First-principles data

Compound; Space group; System; Theory; Theoretical bandgap energy [eV]
hexagonal CuHfSn; P6_3mc, no. 186; on the lattice of CuTiSn; hybrid DFT (HSE06); 0.0
orthorhombic ordered Hg0.25Zn0.75Te; Amm2, no. 38; -; hybrid DFT (HSE06); 1.4
monoclinic ordered Al0.75In0.25P0.25As0.75; Cm, no. 8; -; DFT (PBEsol); 0.0
magnesite (CMgO3); R-3c, no. 167; -4.5% uniaxial strain along [1-100]; hybrid DFT (HSE06); 7.0
rhombohedral ordered HgSe0.8Te0.2; R3m, no. 160; on the lattice of Cd5Se4Te; r²SCAN-L; 0.0
monoclinic NbS2Te2W; Cm, no. 8; -; HISS+SOC; 0.0
trigonal CGe6Si; P3m1, no. 156; -0.75% biaxial strain in the (0001) plane; hybrid DFT (HSE06); 0.0
cubic ordered Mg0.75Hg0.25S; P-43m, no. 215; -; PBEsol+D4; 2.0
rhombohedral Ba4ClFN2; R-3m, no. 166; -; optB86b-vdW; 1.0
rhombohedral DyNaS2; R-3m, no. 166; -1% biaxial strain in the (11-20) plane; DFT (PBEsol); 0.0
tetragonal CuGa3P2Te2; P-4m2, no. 115; on the lattice of CuIn3P2Te2; DFT (PBEsol); 0.0
AgCuCdSnSeS3; P1; -1.5% biaxial strain in the (010) plane; hybrid DFT (HSE06); 1.1